DFT results

Pt₄GeSi (P-6m2), under an applied pressure of 2.5 GPa / PET-OMAD-S (machine-learned potential) / atomic volume 14.7 Å³/atom